First-principles data

Within r2SCAN+U, Y2CoTiO6 in P21/c is found to have an electron density-of-states effective mass of 3.1 m_0, a conduction-band effective DOS at room temperature of 1.4e+20 cm^-3, an energy separation to the next conduction band of the same spin of 0.04 eV, an effective mass of holes of 5.9 m_0, a density-of-states mass md* for holes of 9.9 m_0 and an effective density of states in the valence band at room temperature of 7.9e+20 cm^-3.

Within r2SCAN+rVV10, Ca2Ga2O2Se3 in P-3m1 is found to have a shear modulus G of 25.0 GPa, an elastic modulus (E) of 62.6 GPa, a Poisson's ratio ν of 0.25, a ρ of 4.35 g/cc, a B of 38.9 GPa and a universal anisotropy index (5G_V/GR + KV/KR − 6) of 1.5.

C15H13Cl2NO2 in P-1 was studied in r2SCAN+rVV10, where its effective electron mass at 10° to the [1−1−1] direction equals 2.3 m_0, its electron effective mass at 27° from the normal to the bc plane equals 3.0 m_0 and its conduction-band effective mass at 19° to the b direction equals 3.9 m_0.

Within r2SCAN shifted to the HSE06 gap, Cs2LiAgF4 in I-4 is found to have an ordinary refractive index at 589 nm of 1.57 and a refractive index at 589 nm for light polarized along c of 1.59.

Within DFT (r2SCAN), Ba2SrSeO6 in Fm-3m is found to have a stiffness coefficient c11 of 231 GPa, a stiffness coefficient c12 of 59.1 GPa and a stiffness coefficient c44 of 47.0 GPa.

MnNb3Te6 in P6322 was studied in r2SCAN+rVV10, where its DOS at the Fermi level equals 0.45 per eV per atom.

Within r2SCAN+rVV10, BaPt2As in I-42d is found to have a V/N of 27.2 Å³/atom.

Cm(NO3)(SO4)·3H2O in P21/m was studied in r2SCAN+rVV10, where its separation of the two highest valence bands in the VBM spin channel equals 0.01 eV.

La2Se2S in Ibam was studied in r2SCAN+rVV10, where its energy above the convex hull equals 102 meV per atom, its crystal binding energy relative to isolated atoms equals 5.71 eV per atom and its ρ equals 5.35 g/cc.

C12H14N2O7S in P-1 was studied in r2SCAN+rVV10 shifted to the HSE06 gap, where its absorption threshold for vertical transitions at α = 1 μm⁻¹ equals 3.50 eV, its calculated optical absorption onset relative to Eg equals 0.19 eV, its absorption threshold for vertical transitions at α = 10 μm⁻¹ equals 3.56 eV, its α_direct at λ = 589 nm equals 0.00 per μm and its ideal solar cell efficiency η (thickness L = 0.5 μm, direct absorption) equals 1.5 %.

Cu2(NO3)4·5H2O in C2/c was studied in r2SCAN+U+rVV10, where its average Bader charge of Cu equals 1.30 e, its average Bader charge of N equals 0.90 e, its average Bader charge of H equals 0.65 e and its average Bader charge of O equals -0.74 e.

SrAl2Te2Se2 in Cccm was studied in r2SCAN+rVV10, where its valence-band separation Ev1 − Ev2 equals 0.00 eV.

Within DFT (r2SCAN), LaAuGa2 in Cmcm is found to have an imaginary part of the interband dielectric function at 0.5 eV of 37, an imaginary part of the interband dielectric function at 0.75 eV of 32, an imaginary part of the interband dielectric function at 1 eV of 25, an imaginary part of the interband dielectric function at 1.25 eV of 22, an imaginary part of the interband dielectric function at 1.5 eV of 18 and an imaginary part of the interband dielectric function at 2 eV of 18.

Within r2SCAN+rVV10, Pr2USe5 in Pnma is found to have an absolute local spin moment on U with SOC included and 4f moments omitted of 1.87 Bohr magnetons and a total spin moment without the 4f contribution (with SOC) of 0.08 μB per formula unit.

Within r2SCAN+rVV10, C12H8F2N2 in P21/c is found to have an E_f of -0.10 eV per atom.

Within DFT (r2SCAN), Sc2Co17C2 in C2/m is found to have a Sc 3d projected DOS at the Fermi level (states/eV per Sc atom) of 0.55, a Co 3d projected DOS at the Fermi level (states/eV per Co atom) of 0.86 and a C 2p projected DOS at the Fermi level (states/eV per C atom) of 0.26.